Simulation summary

Calculations on the (100) face of WHfO₄ (P2₁) (14.9 Å film) with DFT-PBE yield a surface energy σ of 1.08 J m⁻².